* Li2RbPSe4 (I-42m): PBEsol volume per atom 25.1 Å³ per atom